With r2SCAN+rVV10 and r2SCAN, we obtain for ZnIn4P4S in R3m an average longitudinal optical (LO) phonon energy of 38 meV.

Calculations on Tl4O3 in P2_1/m with r2SCAN+rVV10 and r2SCAN yield an average longitudinal optical (LO) phonon energy of 31 meV.

With DFT (r2SCAN), we obtain for CaAgScS3 in P21/m an average longitudinal optical (LO) phonon energy of 34 meV.

Calculations on HfSeS in P3m1 with r2SCAN+rVV10 and r2SCAN yield an average longitudinal optical (LO) phonon energy of 28 meV.

Calculations on Hf3SiO8 in I-42m with DFT (r2SCAN) yield an average longitudinal optical (LO) phonon energy of 69 meV.

With DFT (r2SCAN), we obtain for M'-LuTaO4 in P2/c an average longitudinal optical (LO) phonon energy of 67 meV.

Calculations on marcasite FeTe2 in Pnnm with DFT (r2SCAN) yield an average longitudinal optical (LO) phonon energy of 35 meV.

With DFT (r2SCAN), we obtain for SrGaSbO in P63mc an average longitudinal optical (LO) phonon energy of 33 meV.

Calculations on Zn2GaO2N in Cmc2_1 with DFT (r2SCAN) yield an average longitudinal optical (LO) phonon energy of 72 meV.

Calculations on K2SiAs2 in Ibam with r2SCAN+rVV10 and r2SCAN yield an average longitudinal optical (LO) phonon energy of 23 meV.

With r2SCAN+rVV10 and r2SCAN, we obtain for ErAgTe2 in P-421m an average longitudinal optical (LO) phonon energy of 18 meV.

Calculations on Al2GeTe4 in I-4 with r2SCAN+rVV10 and r2SCAN yield an average longitudinal optical (LO) phonon energy of 22 meV.